At the LAK on r²SCAN geometries level, a Ga atom (bonded to 4 O; 3.29 Å from the defect) at an O vacancy (charge 0; the missing O was bonded to 3 Ga; nearest metals Ga at 1.5 Å, Ga at 1.7 Å, Ga at 2.5 Å, Ga at 3.3 Å and Ga at 3.5 Å) in amorphous oxide with a metal composition of In:Ga:Zn = 1:4:1 (remark: such values missed their lab check; a learned potential made the glass) shows a ⁷¹Ga quadrupolar coupling constant C_Q of 24.0 MHz. At the r²SCAN+rVV10 level, the reaction Ge-O-H* + ZnEt2 → Ge-O-ZnEt* + C2H6 (next cycle's ligand exchange; following O-H* + GeCl4 → O-GeCl3* + HCl and then O-GeCl3* + H2O → O-GeCl2(OH)* + HCl and then O-GeCl2(OH)* + H2O → O-GeCl(OH)2* + HCl and then O-GeCl(OH)2* + H2O → O-Ge(OH)3* + HCl; the grafted Ge is bonded to one O of the surface) on α-cristobalite SiO2(101) with 4.9 single silanols per nm² (1.63 nm² cell) shows an E_HOMO − E_vac of the slab before the reaction step of -8.07 eV, a pre-reaction slab LUMO (vs. vacuum) of -1.61 eV and a surface-normal dipole of the simulation cell at the TS minus that of the surface before reaction (positive outwards) of 0.06 e Å. At the r2SCAN level, an O vacancy with added N near the interface of amorphous ZrO2 on amorphous SiO2 (0.3 Å into the amorphous ZrO2 from interface 1) (remark: one site in one model; a lower structure may be missing; not checked against measurements) shows an E_reaction (passivation, N2 reservoir) at EF = E_midgap of amorphous ZrO2, negative for exothermic of -0.20 eV and a reaction energy of passivation by NH3 with release of 3/2 H2, Fermi level at midgap of amorphous ZrO2 (negative = exothermic) of 0.79 eV. According to r2SCAN, the sulfur–aluminum complex (S_O–Al_Hf) in monoclinic hafnium(IV) oxide (most stable configuration of each charge state) (remark: not checked against measurements) has a relaxation volume at charge +3, Fermi level at the top of the valence band of 0.9 Å³, a charge-state +3 relaxation volume, Fermi level pinned to the conduction band edge of 3.5 Å³, a linear strain dependence of the formation energy under in-plane biaxial tension on (001), defect charge +3, Fermi level pinned at the valence band edge of -106 meV/% and a dE_f/dε (uniaxial stress ∥ [100], tensile ε > 0, q = +3, EF = E_VBM) of 62 meV/%. At the B3LYP-D4/C-PCM level, the second intermediate in the aqueous cleavage of the Ge-Ge bond of Ge(GeH3)(OH)2-GeH3 (a cluster model of germanium) by OH⁻ (6 further explicit waters, etchant at 1 mol/L, associative path; at this point: with the bond broken and a new group on the center) shows a Ge–Ge distance to the leaving group of 4.201 Å. At the r²SCAN ΔSCF level, In on Cd's site next to a vacancy of Te in zinc-blende CdTe (F-43m) (charge +1, atom: Cd with 3 Te at 2.76 to 2.77 Å, 3.5 Å from the defect) (remark: such values missed their lab check, which had only other elements) shows a Cd 3d core-level shift relative to the perfect crystal of 0.69 eV, a Cd 3d initial-state CLS vs. defect-free bulk of 0.64 eV and a final-state term of the Cd 3d CLS (referenced to the defect-free bulk) of 0.05 eV. At the r2SCAN level, a tantalum dopant on a niobium site (Ta_Nb) in niobium disilicide (NbSi2) (P6222) (remark: not checked against measurements) shows a dissolution energy of Ta with elemental bulk Ta and Nb as reference states of 0.22 eV. At the r2SCAN level, (Ca, Ge)-codoped w-GaN with Ca on 12.5% and Ge on 12.5% of cation sites (no applied stress, one quasirandom Ga36Ca6Ge6N48 supercell, single-domain homogeneous reversal by way of the h-BN-type structure) (remark: the same calculation in r2SCAN+rVV10 missed its lab check; real films switch at far lower fields) shows an intrinsic coercive field from max. dE/dP along the path, forward switching of 40.6 MV/cm and a homogeneous-switching coercive field from the path's steepest slope, backward of 40.3 MV/cm. At the rev-vdW-DF2//r²SCAN+rVV10 level, the reaction WCl4* → WCl3* + Cl* (further dissociation; following WCl5 → WCl4* + Cl*; the grafted W is bonded to four Rh of the surface) on unpassivated Rh(111) surface (0.99 nm² surface cell) (remark: not checked against measurements; its electronic state is in doubt; other bonds change too; r2SCAN+rVV10's magnetism here may be an artefact) shows a ΔE_rxn of -0.04 eV. At the r2SCAN level, tetragonal MoSi2(110) ∥ 3C-SiC(111) (Si-terminated) coincidence interface with Cu on an Si site (area per solute 0.71 nm², supercell with 4:9 surface cells, rotation angle 0.1°, in-plane strains in SiC of -2% and -2.3%) (remark: not checked against measurements; an idealized interface, with no sites tried inside the SiC) shows an E_seg at the most stable segregation site, relative to a substitutional site in bulk MoSi2 (negative if bound) of -0.23 eV. At the r²SCAN ΔSCF on HSE06 geometries level, a C atom (bonded to 3 Si at 1.79 to 1.80 Å; 2.3 Å from the defect's centre; 1.0 Å into the 4H-SiC from the interface at the Si face (0001) of 4H-SiC) at a Si vacancy with added 3 H (charge -1; 3.4 Å into the 4H-SiC from the interface at the Si face (0001) of 4H-SiC) in a stack of SiO2 on polar 4H-SiC surfaces (remark: atoms' shifts narrowly missed their lab check; one small model of the interface) shows a C 1s CLS vs. the same atom with the defect absent of -2.12 eV. According to ωB97M-V/C-PCM//B3LYP-D4, HF2⁻-induced splitting of Si(OSiH3)F2-OSiH3 (SiO2 model cluster) at its Si–O bond under aqueous conditions (microsolvated by 6 extra waters, 1 mol/L etchant, associative route) (remark: this method missed its lab check; in ωB97M-V/SMD it lies below a neighboring minimum, so is no barrier from that side) has a ΔG(TS3, H transfer) vs. separated reactants at 25 °C of 1.6 kJ/mol. At the ωB97M-V//r²SCAN+rVV10 level, trisilylamine adsorbed on bare GaN(10-10) (coverage 1.01 per nm², intact) (remark: not checked against measurements; at best metastable, as a reacted form is lower in r2SCAN+rVV10) shows an adsorption energy, defined as E(adsorbate/surface) − E(surface) − E(free adsorbate) of -1.16 eV. At the LDA level, a bilayer of GaSe-type In2SeTe (Te-In-In-Se from the bottom) on GaSe-type In2SeTe (Se-In-In-Te from the bottom) midway between AbbA BccB and AbbA CaaC stacking (stacking order: bottom → top, anions: uppercase) (remark: not checked against measurements) shows a ΔE_stack w.r.t. AbbA BccB of 25.04 meV per unit cell and a perpendicular distance between facing atomic planes of neighbouring layers of 3.313 Å. According to r²SCAN+rVV10, one He atom in H-containing amorphous SiOCN (11 at.% H, simulated as Si40O40N18C10H14) (at one cell's bottleneck, in a ring of 8 Si, 2 C, 1 N and 5 O atoms, centred 2.14 Å from the nearest atom of the undisturbed glass, closest contact He to H 2.19 Å) (remark: not checked against measurements; the glass is a bond-switching model) has a permeation barrier (highest point on the lowest-barrier path through the glass, relative to the free gas) of 0.29 eV, a diffusion barrier (highest point on the lowest-barrier path through the glass, relative to the lowest-energy site) of 0.33 eV and a ZPE correction to the activation energy of permeation of 0.04 eV. According to r²SCAN on r²SCAN+rVV10 geometries, a free-standing (001) film of 6 cation layers cut from monoclinic (P21/c) HfO2 (2×1 cell, bare, doped with 2 Lu for Hf and 1 O vacancy per 53 Å² cell, dopants in the second cation layer) (remark: not checked against measurements; includes a move of the O vacancy to the surface) has a solution energy of Lu taking up bixbyite Lu2O3 and giving off monoclinic HfO2 of 0.340 eV per Lu and a change in vacuum-level offset upon doping (face nearer the dopants minus far face) of -1.08 eV.